Calculated properties

1. trigonal ordered Mg0.5Zn0.5Se (space group P3m1), [0001] axis strained uniaxially by +2.25%: PBEsol lowest zone-center optical phonon frequency (negative if imaginary) 51.24 cm⁻¹, one-third of the trace of the high-frequency dielectric tensor 6.001
2. tetragonal ordered Na0.5Li0.5Cl (space group P4/mmm): PBEsol lowest zone-center optical phonon frequency (negative if imaginary) 42.46 cm⁻¹, one-third of the trace of the high-frequency dielectric tensor 2.764, isotropically averaged refractive index n(λ → ∞) 1.663, birefringence n∥ − n⊥ relative to the optic axis 0.000
3. cubic Hf3WC4 (space group Pm-3m): MACE-MPA-0 (machine-learned potential) lowest zone-center optical phonon frequency (negative if imaginary) 122.7 cm⁻¹
4. rhombohedral InAlPSb (space group R3m): PBE lowest zone-center optical phonon frequency (negative if imaginary) 51.62 cm⁻¹